DFT results

When the (10-10) facet of Y6GaSb2 in P-62m (7.1 Å film) is calculated with PBEsol, the specific surface energy is 1.06 J/m2.
We ran PBEsol on Zr2CSi in Pmn21 (remark: without LO-TO splitting) and found that its highest optical phonon frequency at Γ is 495 cm^-1.
We ran GAM on a substitutional cadmium impurity at the palladium site (CdPd) in CaPd4Sn2 in I4/mcm (1 in 16) (remark: doubtful: it includes the strain energy of another functional's geometry) and found that its energy of substitution is 1.09 eV.
We ran LDA on Ca10Bi4O3 in I4/mmm and found that its near-Fermi-level density of states (DOS, window half-width ≈ 0.4 eV) is 0.476 states/eV per atom.
When MgLa3Zn4 in R-3m is calculated with r2SCAN, the ΔEf is -0.28 eV per atom.
We ran LC-ωPBE on a substitutional tin impurity at the yttrium site (SnY) in delafossite YCuO2 in R-3m (1 in 7) and found that its calculated highest occupied to lowest unoccupied eigenvalue gap is 5.827 eV, its cell spin magnetic moment is 1 μ_B and its largest atomic spin magnetic moment is 0.406 μ_B.
When a neutral Cl vacancy (2-fold site) in a sheet of LiZnCl3 (40-atom cell) is calculated with r2SCAN (remark: doubtful), the ionization potential is 6.20 eV.
We ran r2SCAN on a substitutional ruthenium impurity at the iron site (RuFe) in Mn3FeAl4 in P4/mmm (1 in 4) (remark: doubtful) and found that its near-Fermi-level density of states (DOS, window half-width ≈ 0.4 eV) is 0.527 states/eV per atom, its spin polarisation near the Fermi level is -33.75 %, its cell spin magnetic moment is 39.76 μ_B and its largest atomic spin magnetic moment is 3.397 μ_B.
When the (11-20) facet of Ni3Si4 in R-3m (7.2 Å film) is calculated with PBEsol, the near-Fermi-level density of states (DOS, window half-width ≈ 0.2 eV) is 0.432 states/eV per atom.
We ran HSE06 on the (010) surface of Sn5BiSe6 in C2/m (18.6 Å film) and found that its calculated bandgap energy is 0.00 eV.
We ran HSE06 on Fe substituting for Al (site 1 of 2) in In4Al2P3As3 in P3m1 (1 in 8) and found that its calculated widest DOS gap near the Fermi level EF is 0.804 eV, its calculated highest occupied to lowest unoccupied eigenvalue gap is 0.804 eV, its cell spin magnetic moment is 5 μ_B and its largest atomic spin magnetic moment is 3.796 μ_B.
We ran HSE06 on the (11-20) facet of Mg2Au4AgAl in R-3m (6.8 Å film) and found that its near-Fermi-level density of states (DOS, window half-width ≈ 0.2 eV) is 0.321 states/eV per atom.
We ran r2SCAN+D3(BJ)-ATM on the (110) surface of Cu2Ge3O8 in C2/m (9.7 Å film) (remark: not the ground state) and found that its magnetization M is 0.15 μ_B/atom.
When Mg3ZnSe4 in I-42m is calculated with AM05, the hole effective mass mh* harmonically averaged over directions is 0.436 m_e.
We ran r2SCAN+D3(BJ) on ordered In0.25Ga0.75Te0.25Se0.75 in Cm and found that its ΔEf is -0.57 eV per atom.
We ran PBEsol on a substitutional hafnium impurity at the lanthanum site (HfLa) in La2Zn3Al6 in P31m (1 in 6) and found that its energy of substitution is 1.81 eV.
We ran r2SCAN on Pt2Cu4Al9 in R3 and found that its near-Fermi-level density of states (DOS, window half-width ≈ 0.4 eV) is 0.219 states/eV per atom.
We ran r2SCAN+D3(BJ)+SOC on the (0 0 1) facet of Ca2In2Bi3 in C2/m (10.5 Å film) and found that its E_vac − EF is 4.09 eV.
We ran r2SCAN+D4 on a substitutional selenium impurity at the nitrogen site (SeN) (site 2 of 2) in orthorhombic magnesium silicon nitride in Pna21 (12.5% Se) and found that its cell spin magnetic moment is 1 μ_B and its largest atomic spin magnetic moment is 0.122 μ_B.
We ran PET-OMAD-S (machine-learned potential) on BaMgCu2Si2 in P-3m1 and found that its ΔEf is -0.29 eV per atom.
We ran rMS-RPBEl on Co3NiMn4 in Im-3m (remark: doubtful: it includes the strain energy of another functional's geometry) and found that its mixing enthalpy with respect to Pm-3m NiMn and Pm-3m CoMn is -3.081 meV/atom.
When a substitutional nickel impurity at the phosphorus site (NiP) (site 2 of 2) in cadmium diphosphide (CdP2) in Pna21 (1 in 16) is calculated with r2SCAN+rVV10, the energy of substitution is 2.01 eV.
We ran r2SCAN on a neutral germanium monovacancy (v_{Ge}) in Ti3VSi2Ge2 in Pmmm (32-atom cell, from the pure elements) and found that its energy of formation is 2.01 eV.
When a neutral lanthanum monovacancy (VLa) in BaLaTe2 in P63/mmc (32-atom cell, from the pure elements) is calculated with PBEsol, the energy of formation is 2.27 eV.
When the (0 0 1) facet of scheelite-type lithium lutetium fluoride (10.5 Å film) is calculated with r2SCAN+SOC, the ionization potential is 8.32 eV.
We ran HSE06 on a substitutional tin impurity at the phosphorus site (SnP) (next to 1 B) in Ga2B3P5 in Imm2 (1 in 15) and found that its energy of substitution is 2.83 eV.
When CsNaPtAs2 in Cmcm is calculated with HSE06, the mean atomic volume is 27.9 Å³/atom.
When YTaN2 in R-3m is calculated with BLYP (remark: doubtful: it includes the strain energy of another functional's geometry), the ΔEf is -1.55 eV per atom.
When a neutral titanium monovacancy (VTi) (site 1 of 2) in Ti2Ir3Rh3 in P-6m2 (24-atom cell, from the pure elements) is calculated with r2SCAN+rVV10, the energy of formation is 4.82 eV.
When a neutral Zr vacancy in CuZrI6 in C2 (32-atom cell) is calculated with rVV10, the near-Fermi-level density of states (DOS, window half-width ≈ 0.4 eV) is 0.722 states/eV per atom, the spin polarisation near the Fermi level is 3.30 %, the cell spin magnetic moment is 0.194 μ_B and the largest atomic spin magnetic moment is 0.207 μ_B.
We ran HSE06 on LiBa3SrB3N6 in R-3m and found that its ΔEf is -1.09 eV per atom.
We ran RS-DDH on a substitutional aluminum impurity at the nickel site (AlNi) (site 1 of 2) in alpha-nickel molybdate (1 in 4) and found that its calculated widest DOS gap near the Fermi level EF is 2.753 eV, its calculated highest occupied to lowest unoccupied eigenvalue gap is 0.000 eV, its cell spin magnetic moment is 5 μ_B and its largest atomic spin magnetic moment is 1.697 μ_B. As measured, undoped NiMoO4 (C2/m) has a band gap of 2.0 eV.